{"compound": "Cl loss from adsorbed NiCl2 to give NiCl* and Cl* on the Al/Ni termination of NiAl(110) after preadsorption of 5.3 C2H5/nm²", "system": "0.94 nm² cell", "method": "harmonic transition-state theory on rev-vdW-DF2", "remark": "this method missed its lab check on clean surfaces' barriers; the layer rearranges into a lower form than its reference; the layer has a lower arrangement that the search missed; the saddle has no imaginary mode on a rigid slab; counts from the reactant's rearranged layer; the top may be too high, as its layer is in a higher form than the reactant's", "log10 of the forward rate constant in s⁻¹ (200 °C)": 8.9, "log10 of the forward rate constant in s⁻¹ (300 °C)": 9.6, "log10 of the forward rate constant in s⁻¹ (400 °C)": 10.1}
{"compound": "*Co(CO)3(NO) decomposition to *Co(CO)3 + *NO over the Si-terminated (111) facet of CoSi2 already covered by 8.1 Cl adatoms per nm²", "system": "1.12 nm² cell", "method": "harmonic transition-state theory on RPBE//rev-vdW-DF2", "remark": "the surface itself rearranges; only an estimate, as no saddle converged; may be too fast, as any rise to the separated fragments isn't counted; the reactant is unbound in this method, so this means little", "log10 of the forward rate constant in s⁻¹ (200 °C)": -16.6, "log10 of the forward rate constant in s⁻¹ (300 °C)": -11.3, "log10 of the forward rate constant in s⁻¹ (400 °C)": -7.6}
{"compound": "the reaction hfac* → CF3C(O)CC(CF3)O* + H* on Ir(100)", "system": "hfac: hexafluoroacetylacetonate", "method": "harmonic transition-state theory on rev-vdW-DF2", "remark": "this method missed its lab check on barriers", "log10 of the forward rate constant in s⁻¹ (200 °C)": 5.9, "log10 of the forward rate constant in s⁻¹ (300 °C)": 7.2, "log10 of the forward rate constant in s⁻¹ (400 °C)": 8.1, "log10 of the backward rate constant in s⁻¹ (300 °C, per site at unit coverages)": 4.1}
{"compound": "the reaction SiH3CH3* → SiH2CH3* + H* on Mo/Si-terminated tetragonal MoSi2(110)", "method": "harmonic transition-state theory on r2SCAN+rVV10//rev-vdW-DF2", "remark": "the same calculation in rev-vdW-DF2 missed its lab check on barriers; an earlier saddle may be higher", "log10 of the forward rate constant in s⁻¹ (200 °C)": 11.6, "log10 of the forward rate constant in s⁻¹ (300 °C)": 12.0, "log10 of the forward rate constant in s⁻¹ (400 °C)": 12.3, "log10 of the backward rate constant in s⁻¹ (300 °C, per site at unit coverages)": 13.1, "log10 of the reaction probability per collision from the gas (300 °C)": 0.0}